Q: What does r2SCAN+rVV10 give for the band of the in-plane vibration of H bonded to three Rh (the lower in wavenumber of 2 such; one mode per cell) at the reacting site before the step OMe* + H* → MeOH (earlier: MeOH dissociates at a bond to H) on Rh(111) with no preadsorbed species (computational cell 1.0 nm² in area) (remark: such values missed their lab check in r2SCAN+rVV10)?
A: The harmonic frequency is 726 cm^-1 and the ω<sub>harm</sub> (D in place of H) is 514 cm^-1.